Computed values

PBEsol gives Ca3Cd [P42/n] a magnetic moment per atom of 0.00 Bohr magnetons per atom. r²SCAN+rVV10 predicts that Ti3Nb3W2O16 [C2] has a magnetic moment per atom of 0.00 Bohr magnetons per atom. r2SCAN gives Ag₂FeMn₂ [P4/nmm] a magnetic moment per atom of 0.00 Bohr magnetons per atom. r2SCAN predicts that Al₂Ca₂Dy₂NiO₁₁Sr₂ [C2/m] (remark: 4f moments left out) has a magnetic moment per atom of 0.00 Bohr magnetons per atom. HSE06+D3 gives nitrosonium hexafluorophosphate ((NO)(PF₆)) [Cm] a magnetic moment per atom of 0.00 Bohr magnetons per atom. r2SCAN gives InNaSb₂ [P-42₁m] a magnetic moment per atom of 0.00 Bohr magnetons per atom. r²SCAN+rVV10 gives CdSe₄Tl₂Zr [I-42m] a magnetic moment per atom of 0.00 Bohr magnetons per atom. PBEsol gives CuAl4 [I4/mmm] a magnetic moment per atom of 0.00 Bohr magnetons per atom. r²SCANh predicts that GeIn₄S₄ [Pa-3] has a magnetic moment per atom of 0.00 Bohr magnetons per atom. HSE06 gives K4BC7SCl [P3m1] a magnetic moment per atom of 0.00 Bohr magnetons per atom. r2SCAN gives Ag₂AsHgP [Cmc2₁] a magnetic moment per atom of 0.00 Bohr magnetons per atom. r2SCAN gives Y2O2Se [I4/mmm] a magnetic moment per atom of 0.00 Bohr magnetons per atom.